Computed values

compound & space group & case & method & remark & result \\
\hline
ordered Hf$_{0.5}$Zr$_{0.5}$O$_{2}$ & Pc & lanthanum incorporated on the zirconium sublattice paired with tungsten incorporated on the hafnium sublattice, an ordered alloy, in its lowest form at each charge & DD-r2SCAN & not checked against measurements & (+/0) charge transition level above the VBM 3.46 eV; pressure derivative of the (+1/0) level position above the valence-band maximum -1 meV/GPa; pressure coefficient of the (+1/0) transition level relative to the conduction band, as depth below the CBM 15 meV/GPa \\
aqueous cleavage of the Si-P bond in SiH$_{2}$(OH)-PH$_{2}$ (cluster model of phosphorus-doped silicon) by NH$_{2}$O⁻ & - & 3 further explicit waters, etchant at 1 mol/L, associative path & r2SCAN-D4/SMD//B3LYP-D4 & this method missed its lab check & ΔG$_{RC}$ relative to isolated reactants (T = 25 °C) -22.5 kJ/mol; Gibbs energy of activation Δ‡G for TS1 measured from the isolated reactants (formation of the Si-O bond, 25 °C) 10.3 kJ/mol; Gibbs energy change from the separated reactants to the first intermediate (adduct) at 25 °C -10.1 kJ/mol; Gibbs energy of the Si–P cleavage transition state (TS2) at 25 °C measured from the reactants at infinite separation 6.5 kJ/mol; ΔG(IM2) relative to isolated reactants (bond cleaved, new group on central atom, T = 25 °C) -19.5 kJ/mol; relative Gibbs energy of the third transition state (hydrogen transfer, 25 °C, separated reactants = 0) -25.6 kJ/mol \\
amorphous In-Ga oxide (In:Ga = 1:2) & - & O atom (bonded to 1 In and 2 Ga; 3.34 Å from the defect) at an O vacancy holding one H (charge +1; as H on metal; the missing O was bonded to 1 In and 3 Ga; nearest metals Ga at 1.9 Å, Ga at 1.9 Å, Ga at 2.4 Å, In at 2.7 Å and Ga at 3.2 Å) & LAK on r2SCAN geometries & such values missed their lab check; a learned potential made the glass & ¹⁷O quadrupolar coupling constant C_Q 4.59 MHz \\
aqueous half-reaction [Cu(C6H6NO6)(H2O)2]⁻ + e⁻ ⇌ [Cu(C6H6NO6)(H2O)]²⁻ + H2O & - & ligand, in any protonation state: nitrilotriacetate & r2SCAN-D4/SMD//B3LYP-D4 with no outer waters and a literature proton hydration energy & the same calculation in ωB97M-V/SMD missed its lab check; the method's mean absolute error on like measurements is 0.26 V & standard redox potential (vs. SHE) -0.72 V \\